Simulation summary

Calculations on the adsorbed product of the step O-Hf(NEtMe)3* + N2H4 → O-Hf(NEtMe)2(NHNH2)* + HNEtMe (earlier: Hf(NEtMe)4 binds at O-H and loses NEtMe as HNEtMe) on SiO$_2$(101) (α-cristobalite, single SiOH: 4.9 nm⁻²) (0.61 nm⁻² coverage) with r2SCAN on r2SCAN+rVV10 geometries (remark: the product may have lower forms) yield a change in vacuum level on adsorption (after minus before) of -0.67 eV.
With rev-vdW-DF2, we obtain for an adatom of F on free-standing monolayer phosphorene (remark: not checked against measurements) a formation energy for charge state q = 0, with F$_2$ gas as the source of -2.09 eV.
With r2SCAN+rVV10//rev-vdW-DF2, we obtain for Si$_2$* → 2 Si* on Ru(10-15) (remark: the same calculation in rev-vdW-DF2 missed its lab check; an adsorbate's atoms are at most weakly bonded to each other) a forward barrier E$_a$,fwd, referenced to the adsorbed reactant of 0.86 eV.
Calculations on the reaction Ga-O + HF → Ga-F + H-O of one molecule with one Ga-O bond in InGaZnO$_4$ in non-crystalline form (for one 2 Å Ga–O bond chosen for a low-energy transition state, attacked Ga bonded to 5 O, leaving O bonded to 2 Ga and 2 In at 93°, 100° and 121° to that bond) with rev-vdW-DF2 on r2SCAN+rVV10 geometries (remark: the same calculation in r2SCAN+rVV10 missed its lab check on reaction energies; a learned potential made the glass; other bonds change too; the search is unsure in glasses with a metal; the molecule splits at another bond first; the attacked bond doesn't fully break) yield an energy of reaction from the separated gas molecule and glass, negative when energetically favored of -0.80 eV.
Calculations on the transition state for gas-phase addition of HCHO to MoO$_2$Br$_2$ to form Mo(HCOO)(OH)Br$_2$ (elementary reaction 1 of 2 in the spin-singlet route) with ωB97X-D3(BJ) yield an interatomic distance R(H-C) for the bond cleaved during the reaction of 1.10 Å, a H–C Mayer BO (bond cleaved in the reaction) of 0.93, a H–O separation for the bond created by the reaction of 2.25 Å, a Mayer bond order of the new H–O bond made by the reaction of 0.00, a C–O separation for the bond created by the reaction of 3.16 Å and a Mayer bond order of the new C–O bond made by the reaction of 0.00.
With r2SCAN+rVV10 on rescaled r2SCAN geometries, we obtain for a H$_{i}$ center in hexagonal Zr (P6$_3$/mmc, #194) (alternative low-energy site, H coordinated by 6 Zr, 2.27 Å from the nearest ideal Zr position) (remark: not checked against measurements) a relative energy E$_{rel}$ with respect to the site most favoured by r2SCAN (H with 4 neighbouring Zr, no zero-point correction) of 0.05 eV.
Calculations on the transition state for gas-phase addition of SiH$_4$ to WO$_2$Cl$_2$ to form W(SiH$_3$O)(OH)Cl$_2$ (reaction path with 2S+1 = 1) with ωB97X-D3(BJ) yield a breaking H–Si bond length of 1.84 Å, a Mayer bond order (MBO) of the H–Si bond being broken of 0.42, a forming H–O bond length of 1.20 Å, a Mayer bond order of the incipient H···O bond of 0.51, a forming Si–O bond length of 1.94 Å and a Mayer bond order of the incipient Si···O bond of 0.64.
With RPBE + dilute-defect thermodynamics, we obtain for Al3Zr (Pm-3m) (0.2 at.% excess Al) (remark: the same calculation in r2SCAN missed its lab check on diffusion in compounds) an effective activation energy for Al vacancy-mediated diffusion at 300 °C (formation + migration) of 1.61 eV, an effective activation energy for Zr vacancy-mediated diffusion at 300 °C (formation + migration) of 3.17 eV, an effective activation energy for diffusion via the Al antisite-vacancy pair at 300 °C (formation + migration) of 3.88 eV, an effective activation energy for diffusion via the Zr antisite-vacancy pair at 300 °C (formation + migration) of 3.26 eV, an Arrhenius activation energy of diffusion by Al interstitials at 300 °C, including defect formation and migration of 3.10 eV and an Arrhenius activation energy of diffusion by Zr interstitials at 300 °C, including defect formation and migration of 5.58 eV.
Calculations on the gas-phase DEA channel SiH$_3$(SH) + e⁻ → SiH$_3$⁻ + SH with PBE0-D3(BJ)//ωB97X-D3(BJ) (remark: not checked against measurements) yield a thermodynamic threshold (T = 0 K) of 2.33 eV.
With HSE06 at r2SCAN's lattice, we obtain for C on Al's site next to C on O's site in alpha-Al2O3 (R-3c) (charge -3, C1 symmetry) a length of the defect's C-C bond of 1.244 Å.
Calculations on the reactant-side complex in the gas-phase protolytic ligand exchange ScCl$_3$ + (CH$_3$)$_3$CNH$_2$ → Sc((CH$_3$)$_3$CNH)Cl$_2$ + HCl (singlet state) with PW6B95-D3(BJ)//ωB97X-D3(BJ) (remark: not checked against measurements) yield a 298 K enthalpy referenced to the isolated reactants of -170.3 kJ/mol.
With r2SCAN+rVV10, we obtain for a top Zn atom (originally bonded to 5 F) carrying 2 Me2amd (the surface has 2 F fewer; Me2amd = N,N'-dimethylacetamidinate) on (110) ZnF$_2$ surface (simulation cell with a 1.65 nm² cross-section parallel to the surface) (remark: a state may be metastable) a Bader charge of the Zn atom of 1.39 e, a sum of the Bader charges of the ligands of -0.93 e, a Δz of the Zn atom (positive outward) of 0.55 Å, a d$_{min}$(Zn–surface) of 2.04 Å and a number of surface bonds retained by the Zn atom of 3.
Calculations on V_O in a-In-Ga-Zn-O (In:Ga:Zn = 2:1:1) (number of atoms: 171, sample index: 3) with HSE06 (relaxed in HSE06) (remark: a learned potential made the glass; not checked against measurements; the highest saddle's energy is only estimated) yield an activation energy for long-range migration out of the deepest trap site, charge +2 of 1.32 eV.
With ωB97X-D3(BJ), we obtain for the gas-phase addition MoO2I2 + N2H4 → MoO(NH2NH)(OH)I2 an activation entropy at 298 K and 1 bar relative to the separated reactants on the singlet surface of -181.6 J/(mol K) and a zero-point vibrational energy contribution to the enthalpy of activation from separated reactants along the singlet path of -4.2 kJ/mol.
With r2SCAN+rVV10, we obtain for the reaction GaCl(g) → GaCl* (adsorption of a growth species) on clean InN (11-20) facet (cell cross-section 1.40 nm² parallel to the surface) (remark: not checked against measurements) an adsorption energy E$_{ads}$ (negative if bound) of -2.44 eV.
With r2SCAN+rVV10//rev-vdW-DF2, we obtain for adsorbed MoO$_2$Br$_2$ on Mo(110) with preadsorbed Zn at 14.3 atoms/nm² (1.12 nm² of surface per periodic cell) (remark: the same calculation in rev-vdW-DF2 missed its lab check on clean surfaces) an adsorption energy E$_{ads}$ (negative = bound) of -1.82 eV.
With RPBE on rescaled r2SCAN geometries, we obtain for an isolated [001] wire in vacuum, 0.59 nm in diameter, of orthorhombic IrSi (Pnma, #62) (12 atoms per unit cell, composition Ir$_6$Si$_6$) (remark: partly reconstructed from the ideal cut; its moments gain little, and may vanish with more k-points) a maximum atomic magnetic moment of 0.34 μB, a minimum local magnetic moment (negative if antiparallel to the largest) of 0.00 μB and a net magnetic moment per 12-atom cell (sum of atomic moments) of 0.70 μB.
Calculations on a C atom (in C4H13HfN2; bonded to 3 H and N; one of 4 alike) of the adsorbed product of the step O-Hf(NMe2)3* → O-HfH(NMe2)2* + MeN=CH2 (earlier: Hf(NMe2)4 binds at O-H and loses NMe2 as HNMe2) on OH-terminated m-HfO$_2$(-111) (terminal OH: 2.3 nm⁻², bridging OH: 2.3 nm⁻²) (0.76 nm⁻² coverage) with HSE06 ΔSCF on r2SCAN+rVV10 geometries (remark: not checked against measurements; the product may have lower forms) yield a C 1s CLS vs. the C site with one N and 3 H as bonded neighbours in gas-phase TDMAHf of -0.32 eV.
With RPBE//rev-vdW-DF2, we obtain for the decomposition of adsorbed CNH$_2$ to adsorbed CNH and adsorbed H on silicon-terminated HfSi(210) (indexed with b < c < a) a forward barrier E$_a$,fwd, referenced to the adsorbed reactant of 1.19 eV.
With r2SCAN+rVV10, we obtain for the band of the torsion of SiH bonded to Si (mixed with the wag of H bonded to two Si; one mode per cell) at the reacting site after the step Si2H5* → SiH* + SiH4(g) (at two bonded surface atoms (Si-Si2H5 and Si-H)) on otherwise H-covered Si(110) (1.3 nm² cell) (remark: the product may have lower forms; less sure, as it couples to atoms that were held) a band position (harmonic approximation) of 451 1/cm and a harmonic frequency ω of the deuterated analog (D for H) of 332 1/cm.
With HSE06 on r2SCAN geometries, we obtain for an O atom (bonded to 4 In; 2.52 Å from the defect) at an O vacancy (charge 0; the missing O was bonded to 2 In, 1 Ga and 1 Zn; nearest metals Ga at 1.7 Å, In at 2.1 Å, In at 2.4 Å, Zn at 2.7 Å and Zn at 2.9 Å) in amorphous mixed oxide of indium, gallium and zinc in the atomic proportions 2:1:3 (remark: such values missed their lab check; a learned potential made the glass; it may ionize in a larger cell) a NQCC C_Q for ¹⁷O of -3.62 MHz.
Calculations on a surface O atom (bonded to 3 In, and to Hf of the adsorbate; 0.1 Å above the adsorbate-free surface's top heavy atom) beside the adsorbed product of the step HfCl4 → HfCl3* + Cl* on bare (111) slab of bixbyite-phase In$_2$O$_3$ (0.56 nm⁻² coverage) with r2SCAN+rVV10 (remark: the product may have lower forms) yield a shortest O-In bond distance of 2.19 Å, a largest bonded O–In distance of 2.39 Å and a substrate–adsorbate bond distance d(O–Hf) of 2.11 Å.
With r2SCAN-D4//ωB97X-D3(BJ), we obtain for the gas-phase dissociative electron attachment e⁻ + Te(OH)(OMe) → Te(OMe) + OH⁻ (remark: not checked against measurements) a thermodynamic threshold (T = 0 K) of 1.15 eV.
With PBEsol (partly with r2SCAN force constants) + T-matrix, we obtain for a Zn$_{Si}$ center in 4H-CSi (4H phase, Si h-site, charge q = 0, 2 unpaired spins) (remark: not checked against measurements; leaves out scattering by the defect's spin or reorientation; rough, as its electronic state depends on the k-points; sensitive to a small gap between the defect's levels) a phonon frequency at the scattering resonance of 4.7 THz.
Calculations on the Σ61 (954)[-111] symmetric tilt grain boundary in fcc Cu with PBEsol + Landauer transport (remark: the same calculation in r2SCAN missed its lab check; a lower structure may exist) yield an area-specific resistance of 0.133 fΩ m², an average electron reflection coefficient of 13.0 % and an area-normalized Landauer conductance of 0.9826 ×10¹⁵ S/m².
Calculations on one CH4 molecule in Si$_{36}$N$_{22}$C$_{28}$H$_{54}$ model of a-SiCN:H at 39 at% H (static, min.-energy site, 1 cell, d(center–nearest atom) = 2.66 Å in pristine glass, min. contact d(H···H) = 2.36 Å) with r2SCAN+rVV10 (remark: the glass is a bond-switching model) yield a 7th highest harmonic frequency of the guest (host atoms fixed) of 1310 1/cm, a 8th highest harmonic frequency of the guest (host atoms fixed) of 1310 1/cm, a 9th highest harmonic frequency of the guest (host atoms fixed) of 1310 1/cm, a 10th highest harmonic frequency of the guest (host atoms fixed) of 200 1/cm, a 11th highest harmonic frequency of the guest (host atoms fixed) of 160 1/cm and a 12th highest harmonic frequency of the guest (host atoms fixed) of 130 1/cm.
Calculations on Ca-substituted BaTiO$_3$ perovskite (1 Ca replacing Ti, 1 O vacancy, 8-f.u. cell) (most favorable arrangement found, cell and ions relaxed, space group P1, referred to pseudo-cubic axes a ≤ b ≤ c) with PBEsol (remark: the same calculation in PBEsol on the r2SCAN+rVV10 structure missed its lab check; a lower form of the perovskite cell exists; functionals give different space groups) yield an ion-clamped dielectric constant in the a direction of 5.52, an ε^∞_bb of 5.07 and an ε^∞_cc of 5.11.
With PBE0-D3(BJ), we obtain for gaseous Ru(CO)4(PEt3) a magnitude of the dipole moment of 5.70 D, an E$_{HOMO}$ of -6.16 eV, a computed frontier orbital energy gap of 5.49 eV, a ZPE of 616.6 kJ/mol, a standard molar entropy at 298 K of 626 J/(mol K) and a strongest IR band position (harmonic) of 2044 1/cm.
With LAK on r2SCAN geometries, we obtain for an O atom (neighbours Ga at 2.01 Å (which has 5 O), In at 2.19 Å (5 O), In at 2.21 Å (6 O), Ga at 2.31 Å (4 O); 2.3 Å from the defect) at an O vacancy holding one H (charge +1; as H on metal; the missing O was bonded to 3 In and 1 Ga; nearest metals Ga at 1.8 Å, In at 2.3 Å, In at 2.4 Å, Ga at 3.2 Å and In at 3.3 Å) in a-InGaO (In:Ga = 1:1) (remark: such values missed their lab check; a learned potential made the glass) a NQCC C_Q for ¹⁷O of 3.11 MHz and a quadrupole asymmetry parameter η of 0.78.
With DD-PBE0 on r2SCAN geometries, we obtain for an extra Sb atom in porous organosilicate glass (SiCOH) with two methyl groups to three Si (charge state +1, E$_F$ at midgap, averaged over the lowest-energy site of each cell) (remark: not checked against measurements; the glass is a bond-switching model) a formation energy with μ_Sb set to the energy of an isolated Sb atom of -0.19 eV.
Calculations on the gas-phase dissociative ionization e⁻ + MoO2(acac)2 → MoO(acac)2⁺ + O + 2 e⁻ (acac: acetylacetonato) with r2SCAN-D4//ωB97X-D3(BJ) (remark: not checked against measurements) yield a thermodynamic threshold (T = 0 K) of 11.05 eV.
Calculations on AlCl3 adsorbed on GaN(0001), with NH2 on three in four of the top Ga atoms and NH3 on the rest (coverage 0.95 per nm², intact) with ωB97M-V//r2SCAN+rVV10 (remark: not checked against measurements; the slab has an unscreened polarization field; counts from the monomer, though the vapour can be largely dimers) yield an adsorption energy (negative if bound) of -1.88 eV.